First-principles data

crystal & system & functional & remark & reaction enthalpy at 298 K [eV] \\
\hline
reaction Ir(C2H4)2Cp(g) + 20 N2O(g) → Ir(s) + 9 CO2(g) + 9/2 H2(g) + 20 N2(g) + 2 H2O(g) & - & ωB97M(2) with measured sublimation enthalpies & the same calculation in ωB97M-V missed its lab check & -60.30 \\
reaction Co(iPr-dad)2(g) + 2 SiH4(g) → CoSi2(s) + 2 CH3CN(g) + 6 C2H2(g) + 8 H2(g) + 2 NH3(g) & iPr-dad: 1,4-diisopropyl-1,4-diazabutadiene & ωB97M(2) with measured sublimation enthalpies and rev-vdW-DF2's formation energy of the solid & the same calculation in ωB97M-V missed its lab check & 13.70 \\
reaction Al(CH3CH(CH2)CH3)3(g) + Ir(CH2CHCH2)3(g) → IrAl(s) + 7 CH3CCH(g) + 7 H2(g) & - & CCSD(T) with measured sublimation enthalpies and rev-vdW-DF2's formation energy of the solid & - & 11.80 \\
the reaction 3 MoO2F2(g) + 4 CO(g) → Mo(s) + 2 MoOF3(g) + 4 CO2(g) & - & CCSD(T) with measured sublimation enthalpies & - & -1.51 \\
reaction NiCp(NO)(g) + 2 Al(CH3)3(g) → NiAl(s) + Al(CH3)2Cp(g) + HCN(g) + CO(g) + 3/2 H2(g) + 2 CH4(g) & - & ωB97M(2) with measured sublimation enthalpies and rev-vdW-DF2's formation energy of the solid & the same calculation in ωB97M-V missed its lab check & -1.71 \\
reaction Ni(iPr-amd)2(g) + 2 SiH3N(CH3)2(g) → NiSi2(s) + 2 CH3CH(CH3)NC(CH3)NC(CH3)CH3(g) + 2 CH3NCH2(g) + 5 H2(g) & iPr-amd: N,N'-diisopropylacetamidinate & ωB97M(2) with measured sublimation enthalpies and rev-vdW-DF2's formation energy of the solid & the same calculation in ωB97M-V missed its lab check & 2.31 \\
reaction Ru(acac)3(g) + 3/4 AlH3(N(CH3)3)(g) → Ru(s) + 3/4 AlH3(g) + Hacac(g) + 19/4 C2H4(g) + 2 CO2(g) + 3/4 HCN(g) & Hacac: acetylacetone (enol), acac: acetylacetonate & ωB97M(2) with measured sublimation enthalpies & the same calculation in ωB97M-V missed its lab check & 4.08 \\
reaction Rh(CH2CHCH2)3(g) + 51/2 H2O2(g) → Rh(s) + 9 CO2(g) + 33 H2O(g) & - & ωB97M(2) with measured sublimation enthalpies & the same calculation in ωB97M-V missed its lab check & -86.01 \\
reaction Co(iPr-dad)2(g) + SiH4(g) → CoSi(s) + 2 CH3CH(CH3)NCCHNC(CH3)CH3(g) + 4 H2(g) & iPr-dad: 1,4-diisopropyl-1,4-diazabutadiene & ωB97M-V with measured sublimation enthalpies and rev-vdW-DF2's formation energy of the solid & this method missed its lab check & 2.18 \\
the reaction Sc(N(CH3)2)3(g) + 3 [Al(CH3)2Cl]2(g) + 3 H2(g) → Al3Sc(s) + 3 Al(CH3)Cl2(g) + 3 HCN(g) + 12 CH4(g) & - & ωB97M(2) with measured sublimation enthalpies and rev-vdW-DF2's formation energy of the solid & the same calculation in ωB97M-V missed its lab check & 0.68 \\
the reaction MoO2Br2(g) + 3 SiH3CH3(g) → MoSi2(s) + SiBr2(g) + 2 CO(g) + 15/2 H2(g) + CH3(g) & - & CCSD(T) with measured sublimation enthalpies and rev-vdW-DF2's formation energy of the solid & - & 3.47 \\
the reaction Ti(CH3CH(CH3)O)4(g) + 3/2 [AlI3]2(g) + 5/2 H2(g) → Al3Ti(s) + 4 CH3C(CH3)O(g) + 9 HI(g) & - & ωB97M(2) with measured sublimation enthalpies and rev-vdW-DF2's formation energy of the solid & the same calculation in ωB97M-V missed its lab check & 15.07 \\
the reaction Ni(dmap)2(g) + SiH3N(CH3)2(g) → NiSi(s) + 2 CH3N(CH3)CH2C(CH3)O(g) + CH3NCH2(g) + 3 H2(g) & dmap: 1-dimethylamino-2-propoxide & ωB97M(2) with measured sublimation enthalpies and rev-vdW-DF2's formation energy of the solid & the same calculation in ωB97M-V missed its lab check & 1.85 \\
reaction 2 Ni(dmap)2(g) + SiH3N(CH3)2(g) → Ni2Si(s) + 4 CH3N(CH3)CH2C(CH3)O(g) + CH3NCH2(g) + 4 H2(g) & dmap: 1-dimethylamino-2-propoxide & CCSD(T) with measured sublimation enthalpies and rev-vdW-DF2's formation energy of the solid & - & 2.37 \\
the reaction Cu(P(CH3)3)Cp(g) + 9/2 [AlH(CH3)2]2(g) → CuAl2(s) + AlCp(g) + 6 Al(CH3)3(g) + P(CH3)3(g) + 9/2 H2(g) & - & ωB97M-V with measured sublimation enthalpies and rev-vdW-DF2's formation energy of the solid & this method missed its lab check & 2.67 \\
reaction 4 Al(C2H5)3(g) + TiCl4(g) → Ti(s) + 4 Al(C2H5)2Cl(g) + 4 C2H4(g) + 2 H2(g) & - & ωB97M(2) with measured sublimation enthalpies & the same calculation in ωB97M-V missed its lab check & 2.50 \\
reaction WOCl4(g) + 5 SiH4(g) → WSi2(s) + 2 SiCl2(g) + SiO(g) + 10 H2(g) & - & ωB97M(2) with measured sublimation enthalpies and rev-vdW-DF2's formation energy of the solid & the same calculation in ωB97M-V missed its lab check & 0.82 \\
reaction Co(iPr-amd)2(g) + Al(CH3CH(CH2)CH3)3(g) → CoAl(s) + 3 CH3C(CH2)CH3(g) + 10/3 CH3CCH(g) + 2 CH3CN(g) + 2 HCN(g) + 47/6 H2(g) & iPr-amd: N,N'-diisopropylacetamidinate & ωB97M(2) with measured sublimation enthalpies and rev-vdW-DF2's formation energy of the solid & the same calculation in ωB97M-V missed its lab check & 13.31 \\